DFT results

crystal  method  remark  result
1T-SnS₂ monolayer, free-standing, with adjacent upper-face and lower-face S vacancies at minimum separation and one Rh atom  RPBE on r2SCAN+rVV10 geometries  the same calculation in r2SCAN+rVV10 missed its lab check  maximum binding energy over all sites, relative to the free atom (positive = bound) 5.04 eV; ΔETS for atom permeation, referenced to the gas-phase atom -3.11 eV; energy at the most stable site relative to an adatom on the pristine sheet -0.98 eV; saddle-point energy for permeation through the sheet, relative to an adatom on the pristine sheet 0.95 eV
individual Ag atom on a free-standing 1H-MoSe₂ membrane with a single-atom Mo vacancy  r2SCAN+rVV10  this method missed its lab check  maximum binding energy over all sites, relative to the free atom (positive = bound) 3.70 eV; most favorable site energy measured from bulk silver -0.54 eV; energy at the most stable site relative to an adatom on the pristine sheet -2.86 eV
individual Rh atom on a free-standing 1H-TaS₂ membrane with a single-atom Ta vacancy  rev-vdW-DF2  the same calculation in r2SCAN+rVV10 missed its lab check  maximum binding energy over all sites, relative to the free atom (positive = bound) 10.16 eV; ΔETS for atom permeation, referenced to the gas-phase atom -6.16 eV; most favorable site energy measured from bulk rhodium -4.04 eV; energy of the penetration transition state referenced to bulk Rh -0.04 eV; energy at the most stable site relative to an adatom on the pristine sheet -5.50 eV; saddle-point energy for permeation through the sheet, relative to an adatom on the pristine sheet -1.50 eV
individual Zn atom on a free-standing 1H-TaS₂ membrane with a single-atom Ta vacancy  r2SCAN+rVV10 on rev-vdW-DF2 geometries  this method missed its lab check; noisy, as this method makes the sheet falsely magnetic  maximum binding energy over all sites, relative to the free atom (positive = bound) 3.92 eV; ΔETS for atom permeation, referenced to the gas-phase atom -3.03 eV; energy at the most stable site relative to an adatom on the pristine sheet -3.00 eV; saddle-point energy for permeation through the sheet, relative to an adatom on the pristine sheet -2.11 eV